Simulation summary

formula & case & functional & remark & ligand-uptake reaction energy [eV] \\
\hline
five-coordinate site of α-AlF₃(01-12) & reaction Al(dmae)* + F* + Hdmae(g) → Al(dmae)2* + HF(g) (dmae = 2-dimethylaminoethoxide) at a top Al atom (originally bonded to 5 F), cell area 1.92 nm² & r2SCAN+rVV10 & not checked against measurements; a state may be metastable & -0.42 \\